Computed values

DFT (r2SCAN) gives hexagonal CaMn$_{6}$GaGe$_{5}$ [#187] a principal component of the electric field gradient at the calcium site of 0.24 ×10²¹ V/m², an EFG asymmetry (Ca) of 0.32, an absolute value of eQV_zz/h at the calcium nucleus of 0.240 MHz, a highest Ca NQR frequency of 0.051 MHz, a principal component of the electric field gradient at the manganese site of -5.37 ×10²¹ V/m² and an EFG asymmetry (Mn) of 0.27.